Calculated properties

Compound; Space group; Case; Theory; Remark; Result
Cs4RhO4; I4/m, #87; nitrogen incorporated on the oxygen sublattice (N_O), 1 in 16; LDA; not the ground state; "net spin magnetic moment per cell 9 Bohr magnetons; largest local spin magnetic moment μ_spin 1.505 Bohr magnetons"
chalcopyrite CdGeAs2; I-42d; Fe substituting for Cd, 1 in 8; vdW-DF2; -; "net spin magnetic moment per cell 3.922 Bohr magnetons; largest local spin magnetic moment μ_spin 2.961 Bohr magnetons"
MgGeP2; I-42d; Sn substituting for P, 1 in 16; TASK; -; "net spin magnetic moment per cell 0.997 Bohr magnetons; largest local spin magnetic moment μ_spin 0.378 Bohr magnetons"
HfGeO4 (hafnium germanate); P4/nbm, #125; neutral germanium vacancy (V_Ge), 48-atom cell; PBEsol; -; "net spin magnetic moment per cell 4 Bohr magnetons; largest local spin magnetic moment μ_spin 0.669 Bohr magnetons"
Ac2MnO2Se2; P-1, #2; neutral selenium vacancy (V_Se), 28-atom cell; r2SCAN+rVV10; -; "net spin magnetic moment per cell 0.000 Bohr magnetons; largest local spin magnetic moment μ_spin 4.172 Bohr magnetons"
In3Al3N4P2; P1, #1; neutral aluminum vacancy (V_Al) (site 2 of 3), 24-atom cell; optB88-vdW; -; "net spin magnetic moment per cell 0.938 Bohr magnetons; largest local spin magnetic moment μ_spin 0.228 Bohr magnetons"
Ba2MnWO6 (barium manganese tungstate); I4/mmm, #139; tantalum incorporated on the tungsten sublattice (Ta_W), 1 in 4; r²SCAN; not the ground state; "net spin magnetic moment per cell 19 Bohr magnetons; largest local spin magnetic moment μ_spin 4.332 Bohr magnetons"
Ca4Al5NiO13; P1; close pair; r2SCAN+rVV10; doubtful: the cell isn't fully relaxed; "net spin magnetic moment per cell 6 Bohr magnetons; largest local spin magnetic moment μ_spin 1.967 Bohr magnetons; pair interaction energy E_int (negative values indicate attraction) -0.097 eV"